Computed values

We ran r2SCANh on Ga19Sn5SbO40 (space group Cm, monoclinic) and found that its magnetic moment per atom is 0.00 μB/atom.
We ran r2SCAN+rVV10 on Mg3Be4Te7 (space group C2, monoclinic) and found that its magnetic moment per atom is 0.00 μB/atom.
When HfCuGa (space group F-43m) is calculated with r2SCAN, the magnetic moment per atom is 0.00 μB/atom.
We ran r2SCAN+rVV10 on CsCrSe (space group P4/nmm) and found that its magnetic moment per atom is 0.00 μB/atom.
We ran r2SCAN on BePtBr6 (space group Ibam, orthorhombic) and found that its magnetic moment per atom is 0.00 μB/atom.
When W3Te3Se (space group R-3) is calculated with r2SCAN+rVV10, the magnetic moment per atom is 0.00 μB/atom.
We ran r2SCAN on Y3Ir7Si4 (space group C2/m, monoclinic) and found that its magnetic moment per atom is 0.00 μB/atom.
When Sc2ZrCd2B4 (space group P-3m1, trigonal) is calculated with r2SCAN, the magnetic moment per atom is 0.00 μB/atom.
When Ta2FeOsAl2 (space group P4/mmm, tetragonal) is calculated with r2SCAN (remark: the magnetic order is undecided), the magnetic moment per atom is 0.33 μB/atom.
When LiCd5InS7 (space group Pm, monoclinic) is calculated with HSE06+D3, the magnetic moment per atom is 0.00 μB/atom.
When NdZnAsO (space group R-3m, rhombohedral) is calculated with HSE06 (remark: 4f moments left out), the magnetic moment per atom is 0.00 μB/atom.
We ran HSE06 on KBa23Co7O36(NO4) (space group C2, monoclinic) (remark: the magnetic order is undecided) and found that its magnetic moment per atom is 0.07 μB/atom.